Task: estimate the DFT (r2SCAN) result for the sodium beryllium antimonide NaBeSb [No. 194] (T = 300 K).
Answer: lattice thermal conductivity within one 100 nm grain (a) 6.5 W/(m K), lattice thermal conductivity within one 100 nm grain (b) 6.5 W/(m K) and lattice thermal conductivity within one 100 nm grain (c) 1.0 W/(m K)